Computed values

* gallium aluminum phosphide GaAl3P4 (P-43m), Li_{Ga} center, an ordered alloy: HSE06 hybrid DFT distance from the Li atom to its nearest neighbour, P (charge +4) 2.49 Å, displacement of the Li atom from the lattice site (charge +4) 2.38 Å, distance from the Li atom to its nearest neighbour, P (charge 0) 2.38 Å, displacement of the Li atom from the lattice site (charge 0) 0.02 Å, distance from the Li atom to its nearest neighbour, P (charge -1) 2.37 Å, displacement of the Li atom from the lattice site (charge -1) 0.05 Å